## Y5LaAs5P in Cm
WC results
remark: doubtful: it includes the strain energy of another functional's geometry
energy of mixing from LaY5As6 and LaY5P6 in the C2/m structure: 1.568 meV/atom